Co (cobalt) (P63/mmc, hexagonal), random distribution of interstitial carbon, 6.2 per 100 host sites, ferromagnetic initial configuration, static lattice, directionally averaged by PBEsol + Kubo-Greenwood (remark: not checked against measurements; functionals differ widely on it) => residual resistivity of one spin channel alone (spin parallel to the starting moments) 44 μΩ cm, residual resistivity of one spin channel alone (spin antiparallel to the starting moments) 78 μΩ cm